At the rVV10 level, NbSe2Br2 [P-1] shows a computed lowest direct bandgap of 0.887 eV.